Simulation summary

glassy Ge–As–Te–Se (28 at.% Ge, 28 at.% As, 23 at.% Te and 21 at.% Se) was studied in r2SCAN+rVV10 (remark: a learned potential made the glass; this method failed its lab check; its conductivities tend to be low), where its Allen-Feldman thermal conductivity at room temperature equals 0.150 W/mK and its heat diffusivity at room temperature equals 0.111 mm²/s.